Calculated properties

amorphous InGaZnO4, Zn atom (bonded to 4 O; 3.51 Å from the defect) at an O vacancy (charge +2; the missing O was bonded to 1 Ga and 2 Zn; nearest metals Zn at 2.2 Å, Ga at 2.5 Å, Zn at 2.8 Å, Ga at 3.1 Å and Ga at 3.5 Å) by HSE06 on r²SCAN geometries (remark: such values missed their lab check; a learned potential made the glass) → QCC C_Q for Zn-67 22.9 MHz
a-In–Ga–Zn–O with cation ratio In:Ga:Zn = 3:1:2, Zn atom (bonded to 4 O at 1.94 to 2.01 Å), quenched structure 2, no defects by r2SCAN meta-GGA (remark: such values missed their lab check; a learned potential made the glass) → QCC C_Q for Zn-67 13.8 MHz, EFG asymmetry parameter η 0.86
a-In–Ga–Zn–O with cation ratio In:Ga:Zn = 1:1:2, Zn atom (bonded to 4 O at 1.94 to 2.08 Å), quenched structure 2, no defects by r2SCAN meta-GGA (remark: such values missed their lab check; a learned potential made the glass) → QCC C_Q for Zn-67 23.9 MHz, EFG asymmetry parameter η 0.25
amorphous In-Zn oxide (In:Zn = 1:3), Zn atom (bonded to 4 O; 2.75 Å from the defect) at an O vacancy holding two H (charge +2; as one H on metal and a hydroxyl; the missing O was bonded to 3 In and 1 Zn; nearest metals Zn at 2.1 Å, In at 2.1 Å, In at 2.2 Å, In at 2.7 Å and Zn at 2.8 Å) by r2SCAN meta-GGA (remark: such values missed their lab check; a learned potential made the glass) → QCC C_Q for Zn-67 16.4 MHz, EFG asymmetry parameter η 0.56
a-In–Ga–Zn–O with cation ratio In:Ga:Zn = 5:1:6, Zn atom (with a share of the trapped electrons; neighbours O at 1.90, 1.93 and 2.05 Å; nearest metal In at 2.64 Å; 4.1 Å from the defect) at interstitial H (charge -1; as a hydroxyl; nearest metals Zn at 2.1 Å, In at 2.4 Å, Zn at 2.5 Å, Zn at 2.6 Å and Zn at 2.9 Å) by HSE06 on r²SCAN geometries (remark: such values missed their lab check; a learned potential made the glass; the structure isn't a minimum in HSE06; it may ionize in a larger cell; metals trap two of the electrons, and in HSE06 such forms are almost never as stable as charge +1; includes a lasting rearrangement of the glass) → QCC C_Q for Zn-67 -21.0 MHz, EFG asymmetry parameter η 0.74
a-GaZnO (Ga:Zn = 1:1), Zn atom (bonded to 3 O and 1 H; to 4 O without the defect; 1.73 Å from the defect) at an O vacancy holding one H (charge -1; as H on metal; the missing O was bonded to 1 Ga and 3 Zn; nearest metals Ga at 1.5 Å, Zn at 1.7 Å, Zn at 1.8 Å, Zn at 2.0 Å and Ga at 3.3 Å) by r2SCAN meta-GGA (remark: such values missed their lab check; a learned potential made the glass; metals trap two of the electrons, and in HSE06 such forms are almost never as stable as charge +1) → QCC C_Q for Zn-67 -11.0 MHz, EFG asymmetry parameter η 0.63
amorphous In-Ga-Zn oxide (In:Ga:Zn = 1:1:4), Zn atom (neighbours O at 1.93, 1.97 and 2.00 Å; H at 1.65 Å; nearest metal Zn at 2.94 Å; 1.65 Å from the defect) at an O vacancy holding one H (charge -1; as H on metal; the missing O was bonded to 4 Zn; nearest metals Zn at 1.9 Å, Zn at 2.1 Å, Zn at 2.1 Å, Zn at 2.8 Å and Zn at 3.0 Å) by HSE06 on r²SCAN geometries (remark: such values missed their lab check; a learned potential made the glass; it may ionize in a larger cell; metals trap two of the electrons, and in HSE06 such forms are almost never as stable as charge +1) → QCC C_Q for Zn-67 -10.9 MHz, EFG asymmetry parameter η 0.50
a-In–Ga–Zn–O with cation ratio In:Ga:Zn = 1:3:6, Zn atom (bonded to 5 O; 3.60 Å from the defect) at an O vacancy holding two H (charge 0; as two H on metals; the missing O was bonded to 1 In, 1 Ga and 2 Zn; nearest metals Ga at 1.8 Å, Zn at 1.8 Å, Zn at 2.5 Å, In at 2.9 Å and Zn at 3.5 Å) by LAK on r²SCAN geometries (remark: such values missed their lab check; a learned potential made the glass; includes a lasting rearrangement of the glass) → QCC C_Q for Zn-67 5.6 MHz
a-In–Ga–Zn–O with cation ratio In:Ga:Zn = 2:1:1, Zn atom (bonded to 4 O; to 5 O without the defect; 2.57 Å from the defect) at an O vacancy holding one H (charge -1; as H on metal; the missing O was bonded to 1 Ga and 2 Zn; nearest metals Zn at 1.6 Å, Ga at 1.6 Å, Zn at 2.2 Å, Zn at 2.6 Å and In at 3.3 Å) by LAK on r²SCAN geometries (remark: such values missed their lab check; a learned potential made the glass; the structure isn't a minimum in HSE06; it may ionize in a larger cell; metals trap two of the electrons, and in HSE06 such forms are almost never as stable as charge +1) → QCC C_Q for Zn-67 -20.6 MHz
amorphous In-Ga-Zn oxide (In:Ga:Zn = 5:1:3), Zn atom (bonded to 5 O; to 4 O without the defect; 1.55 Å from the defect) at an O vacancy holding one H (charge +1; as H on metal; the missing O was bonded to 3 In and 1 Zn; nearest metals Zn at 1.6 Å, In at 2.1 Å, In at 2.6 Å, Zn at 3.0 Å and In at 3.0 Å) by LAK on r²SCAN geometries (remark: such values missed their lab check; a learned potential made the glass; the sign means little, as η is near 1) → QCC C_Q for Zn-67 -7.0 MHz
a-In–Ga–Zn–O with cation ratio In:Ga:Zn = 3:1:1, Zn atom (bonded to 4 O at 1.99 to 2.08 Å), quenched structure 4, no defects by LAK on r²SCAN geometries (remark: such values missed their lab check; a learned potential made the glass) → QCC C_Q for Zn-67 11.1 MHz
a-InZnO (In:Zn = 1:2), Zn atom (bonded to 4 O; 2.79 Å from the defect) at interstitial H (charge +1; as a hydroxyl; nearest metals Zn at 2.5 Å, Zn at 2.6 Å, In at 2.6 Å, In at 2.6 Å and Zn at 2.8 Å) by r2SCAN meta-GGA (remark: such values missed their lab check; a learned potential made the glass) → QCC C_Q for Zn-67 -11.3 MHz, EFG asymmetry parameter η 0.73
a-In–Ga–Zn–O with cation ratio In:Ga:Zn = 4:1:1, Zn atom (bonded to 5 O; 3.69 Å from the defect) at interstitial H (charge -1; as H on metal; nearest metals Zn at 1.8 Å, In at 1.8 Å, In at 2.8 Å, Ga at 2.9 Å and In at 3.0 Å) by LAK on r²SCAN geometries (remark: such values missed their lab check; a learned potential made the glass; usually not the lowest form at this charge) → QCC C_Q for Zn-67 33.8 MHz
a-In–Ga–Zn–O with cation ratio In:Ga:Zn = 2:2:1, Zn atom (neighbours O at 1.88, 1.94, 2.01 and 2.03 Å; nearest metal In at 2.92 Å; 2.66 Å from the defect) at interstitial H (charge +1; as a hydroxyl; nearest metals Ga at 2.3 Å, Ga at 2.4 Å, Ga at 2.6 Å, Zn at 2.7 Å and In at 2.7 Å) by HSE06 on r²SCAN geometries (remark: such values missed their lab check; a learned potential made the glass) → QCC C_Q for Zn-67 -27.6 MHz, EFG asymmetry parameter η 0.34
a-InZnO (In:Zn = 1:5), Zn atom (bonded to 4 O; 3.53 Å from the defect) at interstitial H (charge +1; as a hydroxyl; nearest metals Zn at 2.4 Å, In at 2.8 Å, Zn at 2.8 Å, Zn at 2.8 Å and In at 2.9 Å) by r2SCAN meta-GGA (remark: such values missed their lab check; a learned potential made the glass; includes a lasting rearrangement of the glass) → QCC C_Q for Zn-67 29.7 MHz, EFG asymmetry parameter η 0.46
a-In–Ga–Zn–O with cation ratio In:Ga:Zn = 2:1:2, Zn atom (bonded to 3 O and 1 H; to 4 O without the defect; 1.87 Å from the defect) at an O vacancy holding one H (charge -1; as H on metal; the missing O was bonded to 1 In, 1 Ga and 1 Zn; nearest metals Ga at 1.9 Å, Zn at 1.9 Å, In at 2.2 Å, In at 3.5 Å and Ga at 3.5 Å) by r2SCAN meta-GGA (remark: such values missed their lab check; a learned potential made the glass; it may ionize in a larger cell; metals trap two of the electrons, and in HSE06 such forms are almost never as stable as charge +1; the sign means little, as η is near 1) → QCC C_Q for Zn-67 29.0 MHz, EFG asymmetry parameter η 0.91
a-In–Ga–Zn–O with cation ratio In:Ga:Zn = 1:3:2, Zn atom (bonded to 4 O; 3.38 Å from the defect) at interstitial H (charge +1; as a hydroxyl; nearest metals Ga at 2.3 Å, Zn at 2.4 Å, Ga at 3.3 Å, Zn at 3.3 Å and Zn at 3.4 Å) by LAK on r²SCAN geometries (remark: such values missed their lab check; a learned potential made the glass) → QCC C_Q for Zn-67 -7.7 MHz